Fe4Zr2Ti2Ge7 in #42 | DFT-PBE | enthalpy of formation -0.49 eV/atom
1T-HfSe2 in P-3m1 | HSE06@PBE | calculated band gap 1.03 eV [measured: band gap 1.13 eV (CdI2 type, indirect, optical absorption)]
InNaSe in #123 | DFT (LDA) | volume 29.0 Å³/atom
ScTaO4 in #15 | MACE-MPA-0+D3(BJ) (machine-learned potential) | enthalpy of formation -3.36 eV/atom
Ga2AlAs3 in #44, +2% biaxial strain parallel to (001) | DFT-PBE | calculated direct gap E_g,dir 0.676 eV
Cu5In in #187 | DFT-PBEsol | volume 13.4 Å³/atom
SnSiGe2 in #115 | SevenNet-l3i5 (machine-learned potential) | G_Hill 24.59 GPa | polycrystalline Young's modulus (Hill) 65.60 GPa | stiffness matrix element C11 105.5 GPa | stiffness matrix element C12 46.96 GPa | stiffness matrix element C13 50.79 GPa | stiffness matrix element C33 85.49 GPa
TiWO5 in #5 | DFT-r2SCAN | calculated band gap 2.54 eV